First-principles data

Within scalar-relativistic r2SCAN, a free pair of neutral zirconium and osmium atoms (lowest electronic state found, spin-unrestricted) is found to have a net number of unpaired spins (1.5 Å apart) of 0.00, a net number of unpaired spins (1.6 Å apart) of 0.00, a net number of unpaired spins (1.8 Å apart) of 0.00 and a net number of unpaired spins (2 Å apart) of 0.00.
Within r2SCAN on r2SCAN+rVV10 geometries, an O atom (bonded to 2 O) of intact adsorbed O3 on dimerized (100) surface of Si<sub>0.5</sub>Ge<sub>0.5</sub> with (2×1) periodicity and one hydrogen atom adsorbed on each dimer atom (coverage 0.82 per nm²) (remark: one random arrangement of the alloy; at best metastable, as a reacted form is lower; a bond of the surface opens; less sure, as electrons probably drifted into a level that the hole pulls down) is found to have a Bader charge of O (with the core hole, counting its charge) of -0.01 e and an adsorbate's gain of Bader electrons with the core hole (which overstates the charge transfer) of 0.62.